Calculated properties

| Formula | Space group | Functional | Remark | Enthalpy of mixing ΔH_mix from the P21/c end members TaNO and NbNO [meV atom⁻¹] |
|---|---|---|---|---|
| ordered Ta0.75Nb0.25NO | P1, No. 1 | AM05 | doubtful: it includes the strain energy of another functional's geometry | -0.205 |